Computed values

According to r2SCAN+rVV10, polar orthorhombic (Pca21) Hf0.5Zr0.5O2 with Gd on 6.25% of the cation sites and compensating vacancies on 1.56% of the O sites ((111) film at -2% biaxial strain, one quasi-random Hf15Zr15Gd2O63 cell, lowest unconstrained path found for polarization reversal in 32 formula units) (remark: not checked against measurements) has a switching barrier of 32.6 meV per formula unit.

At the HSE06 on r2SCAN+rVV10 geometries level, polar orthorhombic (Pca21) Hf0.5Zr0.5O2 with Mg on 3.12% of the cation sites and compensating vacancies on 1.56% of the O sites ((111) film at +2% biaxial strain, one quasi-random Zr16Hf15MgO63 cell, uniform polarization reversal with the polar and spacer layers swapping roles) (remark: not checked against measurements; may be too low, as this method's own top may lie elsewhere; another path to the same state is lower) shows a switching barrier of 30.3 meV per formula unit.

According to r²SCAN, polar orthorhombic (Pca21) HfO2 with Mg on 3.12% of the cation sites and compensating vacancies on 1.56% of the O sites ((001) film at +1% biaxial strain, one quasi-random Hf31MgO63 cell, uniform polarization reversal with oxygen crossing the cation planes, through Pbcm) (remark: not checked against measurements) has a switching barrier of 177.2 meV per formula unit, an energy of the reversed state relative to the start, with the dopants left in place of 0.0 meV per formula unit and a spontaneous polarization (half the charge switched along c) of 69.4 μC/cm².

At the r2SCAN+rVV10 level, polar orthorhombic (Pca21) Hf0.5Zr0.5O2 with Ca on 3.12% of the cation sites and compensating vacancies on 1.56% of the O sites ((111) film at -1% biaxial strain, one quasi-random Zr16Hf15CaO63 cell, uniform polarization reversal through the tetragonal structure) (remark: not checked against measurements) shows a switching barrier of 55.2 meV per formula unit, an energy of the reversed state relative to the start, with the dopants left in place of 21.2 meV per formula unit, a spontaneous polarization (half the charge switched along c) of 50.7 μC/cm² and a spontaneous polarization (normal to the film) of 29.9 μC/cm².